First-principles data

With LDA+U, we obtain for Ni<sub>2</sub>BrCl<sub>3</sub> (P1, no. 1) (P1 configuration, 36% heteroatomic pairs) (remark: doubtful: it includes the strain energy of another functional's geometry) an energy measured from that of the P1 ordering with an unlike-pair fraction of 50% of -0.014 meV/atom.